Computed values

We ran harmonic transition-state theory on optB88-vdW//rev-vdW-DF2 on the reaction Ru(acac)2(CO)2* → Ru(CH3C(O)CHC(CH2)O)(acac)(CO)2* + H* on Ru(0001) precovered with 7.5 H per nm² (1.59 nm² cell, acac: acetylacetonate) (remark: the same calculation in rev-vdW-DF2 missed its lab check on clean surfaces' barriers; any barrier to entering the layer is left out; may be too fast, as any rise to the separated fragments isn't counted) and found that its log10 of the reaction probability per collision from the gas (300 °C, if the layer doesn't block it) is 0.0.

We ran r2SCAN+rVV10 on the etch step (*O)3SiF + HCl(g) + NH3(g) → (*O)2SiClF + *OH + NH3(g) (HCl breaking the Si-O back bond, with NH3 as the proton's relay) on α-cristobalite SiO₂(101) at a single-silanol coverage of 4.9 groups/nm² (1.63 nm² cell) and found that its length of the new Si-Cl bond in the product is 2.05 Å and its length of the new O-H bond in the product is 0.97 Å.